| Crystal | Space group | System | Functional | Remark | Result |
|---|---|---|---|---|---|
| trigonal N2TaW | No. 156 | (11-20) face, slab thickness = 4.5 Å | PBEsol | - | average nearest-neighbor distance 1.994 Å; vertical distance between the film's topmost and bottommost nuclei 3.292 Å; shortest interatomic contact 1.937 Å |
| pyrite-type palladium diarsenide | - | (001) face, slab thickness = 9.1 Å | PBE | - | average nearest-neighbor distance 2.474 Å; vertical distance between the film's topmost and bottommost nuclei 7.168 Å; shortest interatomic contact 2.455 Å |
| AlP (aluminum phosphide) | - | isolated sheet | PBEsol | - | average nearest-neighbor distance 2.263 Å; distance between the outermost atomic planes 0.000 Å; average distance from P to its 3 nearest neighbors 2.263 Å |
| hexagonal FePd (iron palladium) | No. 187 | (11-20) face, slab thickness = 6.8 Å | PBE | - | average nearest-neighbor distance 2.537 Å; vertical distance between the film's topmost and bottommost nuclei 5.515 Å; shortest interatomic contact 2.456 Å |
| tetragonal FeO (iron(II) oxide) | No. 131 | (101) face, slab thickness = 9.7 Å | PBEsol | not the ground state | average nearest-neighbor distance 1.861 Å; vertical distance between the film's topmost and bottommost nuclei 8.915 Å; shortest interatomic contact 1.823 Å |
| tetragonal ordered Ge0.5Si0.5O2 | No. 113 | (001) face, slab thickness = 16.7 Å | PBEsol | - | average nearest-neighbor distance 1.804 Å; vertical distance between the film's topmost and bottommost nuclei 15.59 Å; shortest interatomic contact 1.753 Å |
| YScN2 | P4/mmm | (110) surface, 11.7 Å film | PBEsol | - | average nearest-neighbor distance 2.261 Å; vertical distance between the film's topmost and bottommost nuclei 9.454 Å; shortest interatomic contact 2.144 Å |
| tetragonal LaLuN2 | No. 123 | (110) face, slab thickness = 5.0 Å | LDA | - | average nearest-neighbor distance 2.246 Å; vertical distance between the film's topmost and bottommost nuclei 2.731 Å; shortest interatomic contact 2.081 Å |
| monoclinic AuCu5 | No. 10 | (001) face, slab thickness = 19.3 Å | PBE | - | average nearest-neighbor distance 2.575 Å; vertical distance between the film's topmost and bottommost nuclei 17.19 Å; shortest interatomic contact 2.533 Å |
| orthorhombic ordered InAs0.6Sb0.4 | No. 44 | (100) face, slab thickness = 4.5 Å | PBE | - | average nearest-neighbor distance 2.673 Å; vertical distance between the film's topmost and bottommost nuclei 3.168 Å; shortest interatomic contact 2.627 Å |
| hexagonal NiPdSi | No. 189 | (10-10) face, slab thickness = 21.3 Å | PBE | - | average nearest-neighbor distance 2.365 Å; vertical distance between the film's topmost and bottommost nuclei 19.94 Å; shortest interatomic contact 2.281 Å |
| rhombohedral NiSe (nickel selenide) | No. 160 | (11-20) face, slab thickness = 14.8 Å | PBEsol | - | average nearest-neighbor distance 2.326 Å; vertical distance between the film's topmost and bottommost nuclei 13.34 Å; shortest interatomic contact 2.294 Å |
| orthorhombic AlGa2Sb3 | No. 44 | (010) face, slab thickness = 6.5 Å | PBEsol | - | average nearest-neighbor distance 2.652 Å; vertical distance between the film's topmost and bottommost nuclei 4.884 Å; shortest interatomic contact 2.642 Å |
| hexagonal Al5Mo | No. 182 | (10-10) face, slab thickness = 8.5 Å | PBEsol | - | average nearest-neighbor distance 2.661 Å; vertical distance between the film's topmost and bottommost nuclei 7.090 Å; shortest interatomic contact 2.592 Å |
| monoclinic ordered Zr0.5Hf0.5Si | No. 11 | (010) face, slab thickness = 7.5 Å | PBEsol | - | average nearest-neighbor distance 2.532 Å; vertical distance between the film's topmost and bottommost nuclei 5.774 Å; shortest interatomic contact 2.397 Å |
| rhombohedral ordered CsCl0.5Br0.5 | No. 166 | (10-10) face, slab thickness = 7.4 Å | PBE | - | average nearest-neighbor distance 3.405 Å; vertical distance between the film's topmost and bottommost nuclei 7.070 Å; shortest interatomic contact 3.305 Å |
| orthorhombic ordered PdGe0.5Si0.5 | No. 31 | (100) face, slab thickness = 7.0 Å | PBE | - | average nearest-neighbor distance 2.434 Å; vertical distance between the film's topmost and bottommost nuclei 5.197 Å; shortest interatomic contact 2.362 Å |
| ZrTi2N3 | Immm | (010) surface, 8.8 Å film | PBE | - | average nearest-neighbor distance 2.096 Å; vertical distance between the film's topmost and bottommost nuclei 6.646 Å; shortest interatomic contact 2.023 Å |
| ferroelectric orthorhombic zirconia | - | (100) face, slab thickness = 13.1 Å | PBEsol | - | average nearest-neighbor distance 2.017 Å; vertical distance between the film's topmost and bottommost nuclei 12.61 Å; shortest interatomic contact 1.977 Å |
| NiAs-type titanium monosulfide | - | (10-10) face, slab thickness = 11.0 Å | LDA | - | average nearest-neighbor distance 2.378 Å; vertical distance between the film's topmost and bottommost nuclei 10.19 Å; shortest interatomic contact 2.307 Å |
| tetragonal magnesium fluoride | - | (100) face, slab thickness = 4.6 Å | PBEsol | - | average nearest-neighbor distance 1.920 Å; vertical distance between the film's topmost and bottommost nuclei 4.194 Å; shortest interatomic contact 1.906 Å |
| hexagonal PbS2Ta | No. 194 | (11-20) face, slab thickness = 8.2 Å | LDA | - | average nearest-neighbor distance 2.503 Å; vertical distance between the film's topmost and bottommost nuclei 6.736 Å; shortest interatomic contact 2.336 Å |
| rhombohedral Ag (silver) | No. 166 | (0001) face, slab thickness = 7.1 Å | r²SCAN | - | average nearest-neighbor distance 2.887 Å; vertical distance between the film's topmost and bottommost nuclei 4.729 Å; shortest interatomic contact 2.887 Å |
| orthorhombic HfN3TiZr | No. 44 | (010) face, slab thickness = 4.4 Å | PBEsol | - | average nearest-neighbor distance 2.149 Å; vertical distance between the film's topmost and bottommost nuclei 2.466 Å; shortest interatomic contact 2.122 Å |